Simulation summary

CsLu2CuTeSe3 (space group P3m1) was studied in r2SCAN+rVV10, where its theoretical energy gap equals 1.1 eV.